Computed values

We ran ωB97M-V//PBE0-D3(BJ) on the gas-phase reaction CH3CHCHCCH → CH2CCHCCH + H2 (remark: not checked against measurements) and found that its molar reaction enthalpy at 298 K is 183.3 kJ mol⁻¹. When the V + Pb system (two neutral atoms in free space) (lowest electronic state found, spin-unrestricted) is calculated with scalar-relativistic ωB97M-V (remark: unlike r2SCAN's), the number of excess majority-spin electrons at a distance of 2.4 Å is 3. When a C atom (in C2H7NOZr; bonded to 3 H and N; one of 2 alike) of the adsorbed product of the step (O)2Zr(NMe2)2* + H2O → (O)2Zr(NMe2)(OH)* + HNMe2 (earlier: Zr(NMe2)4 binds at O-H and loses NMe2 as HNMe2, then the grafted group loses NMe2 as HNMe2 to another O-H) on monoclinic ZrO₂(-111) hydroxylated to 4.5 bridged OH groups/nm² (coverage 0.75 per nm²) is calculated with PBEsol ΔSCF on r²SCAN+rVV10 geometries (remark: its lab check passed, but had no case like this; the product may have lower forms), the C 1s XPS peak position on a binding-energy scale zeroed at the adsorbate-free surface's vacuum level and calibrated with one measured line is 289.69 eV. When acidic Ga–P hydrolysis (cluster: Ga(OH)₂(H₂O)-PH₂, model for: GaP, etchant: aq. H₃O⁺) (3 further explicit waters, etchant at 1 mol/L, hydrolysis) is calculated with LC-ωPBE-D3(BJ)/SMD//B3LYP-D4 (remark: this method missed its lab check; in ωB97M-V/SMD it lies below a neighboring minimum, so is no barrier from that side; includes the metal's uptake of water; the metal may hold too few waters), the ΔG(isolated reactants → transition state 2) for cleavage of the Ga–P bond at 25 °C is -2.3 kJ mol⁻¹. We ran r²SCAN on HSE06 geometries on Tiᵢ in diamond cubic Si (space group Fd-3m, #227) (charge +2, spin 1, about C3v symmetry, nucleus: Si with 4 Si at 2.34 to 2.36 Å, 4.82 Å from the atom with the most spin, mean of 3 alike) and found that its N↑ − N↓ in the atom's Voronoi cell is 0.009 electrons. When the V + Cr system (two neutral atoms in free space) (lowest electronic state found, spin-unrestricted) is calculated with scalar-relativistic r²SCAN, the ⟨S**2⟩ at r = 0.2 Å is 1.33, the ⟨S**2⟩ at r = 0.25 Å is 0.76, the ⟨S**2⟩ at r = 0.3 Å is 0.77, the ⟨S**2⟩ at r = 0.35 Å is 3.75, the ⟨S**2⟩ at r = 0.4 Å is 3.75 and the ⟨S**2⟩ at r = 0.45 Å is 3.75. When the reaction CH* → C* + H* on Si-terminated hexagonal MoSi2(10-11) is calculated with RPBE//rev-vdW-DF2 (remark: not checked against measurements), the reaction energy relative to isolated adsorbed species, without coadsorbate interactions is 0.26 eV. When a Zn atom (bonded to 5 O; 3.81 Å from the defect) at an O vacancy (charge +2; the missing O was bonded to 3 In and 2 Zn; nearest metals Zn at 2.2 Å, In at 2.4 Å, In at 2.4 Å, Zn at 2.4 Å and In at 2.6 Å) in amorphous In-Zn-O with In:Zn = 1:2 is calculated with HSE06 on r²SCAN geometries (remark: such values missed their lab check; a learned potential made the glass; the sign means little, as η is near 1), the nuclear quadrupole coupling constant C_Q of ⁶⁷Zn is -30.9 MHz. We ran r2SCAN on an O atom (bonded to 2 In and 2 Ga at 1.91 to 2.42 Å) in amorphous phase of InGaZnO₄ (3 K/ps quench) (defect-free, quenched sample 3) (remark: such values missed their lab check; a learned potential made the glass) and found that its ¹⁷O quadrupolar coupling constant C_Q is -4.02 MHz and its EFG asymmetry parameter η is 0.56. We ran B3LYP-D4/C-PCM on the first transition state in the aqueous cleavage of the Si-N bond of Si(NH2)3-N(CH3)2 (a cluster model of SiCN) by acid hydrolysis with H3O⁺ (3 further explicit waters, etchant at 1 mol/L, associative path; at this point: Si-O forms) and found that its d(Si–N) for the bond to the leaving group is 1.916 angstrom, its abs(ν_imag) is 102 cm-1, its bond-forming Si–O distance is 2.436 angstrom and its ∠(incoming group···central atom–leaving group) is 176 °. When layered hexagonal (held flat) GaN with Sc on 50% of the cation sites (stress-free, one quasi-random Ga24Sc24N48 cell) is calculated with r²SCAN+rVV10 (remark: not checked against measurements), the energy relative to the wurtzite phase is 78.7 meV per formula unit. When a Zn atom (neighbours O at 2.02, 2.07, 2.12, 2.12 and 2.15 Å; nearest metal Zn at 3.02 Å; 4.41 Å from the defect) at interstitial H (charge 0; as H on metal; nearest metals Zn at 1.6 Å, Ga at 2.5 Å, Zn at 2.8 Å, Ga at 3.0 Å and In at 3.2 Å) in amorphous In-Ga-Zn-O (In:Ga:Zn = 1:3:2) is calculated with HSE06 on r²SCAN geometries (remark: a learned potential made the glass; the structure isn't a minimum in HSE06; the isotropic part lacks core polarization; this form is never the stable one in HSE06), the contact hyperfine coupling to the Zn-67 nucleus is -3.9 MHz, the ⁶⁷Zn hyperfine principal value (smallest in magnitude) is -3.4 MHz, the ⁶⁷Zn hyperfine coupling Ayy (intermediate-magnitude principal value) is -3.9 MHz and the ⁶⁷Zn hyperfine tensor eigenvalue of greatest magnitude is -4.3 MHz. We ran ωB97M(2)//PBE0-D3(BJ) on the gas-phase reaction Sc2Br6 → 2 ScBr3 (remark: not checked against measurements) and found that its heat of dissociation at 298 K is 200.7 kJ mol⁻¹. When SiH₃N(C(CH₃)(NCH(CH₃)₂))(CH(CH₃)₂) on Si-terminated CoSi₂(111) is calculated with rev-vdW-DF2 (remark: this method missed its lab check), the E_ads (negative if bound) is -0.98 eV and the ΔE_form (ref. CH₄(g), NH₃(g), SiH₄(g), H₂(g)) is 5.49 eV. We ran binary-encounter-Bethe (BEB) theory on Hartree-Fock orbitals with an ωB97M-V threshold on gaseous OsS3 (name: osmium trisulfide) (remark: not checked against measurements; Hartree-Fock's electronic state may differ from DFT's) and found that its Maxwellian electron-impact ionization rate coefficient at Te = 2 eV is 4.6e-16 m³/s, its Maxwellian electron-impact ionization rate coefficient at Te = 3 eV is 3.8e-15 m³/s, its Maxwellian electron-impact ionization rate coefficient at Te = 5 eV is 2.4e-14 m³/s and its Maxwellian electron-impact ionization rate coefficient at Te = 10 eV is 1.1e-13 m³/s. When the reaction IrCl(CO)3* + BH2* → Ir(CO)3* + BH2Cl* on Ir(111) is calculated with r²SCAN+rVV10//rev-vdW-DF2 (remark: this method puts whole depositions too far uphill), the reaction energy relative to isolated adsorbed species, without coadsorbate interactions is 0.24 eV.